Simulation summary

Formula & Symmetry & Method & Highest zone-center phonon frequency of the computed cell [1/cm] & Mixing energy relative to GaAs and GaSb in the F-43m structure [meV per atom] \\
\hline
Ga4Sb3As & P-43m & PET-OMat-S (machine-learned potential) & 221.2 & 17.49 \\